Computed values

At the DFT-r2SCAN level, Mg on Hf's site next to N on O's site in monoclinic HfO2 [P21/c] (remark: the host may rearrange around N_O(+3)) shows an association energy (isolated defects minus complex) for Mg_Hf^{2-} + N_O^{3+} ⇌ (Mg_Hf-N_O)^{+} of 2.73 eV.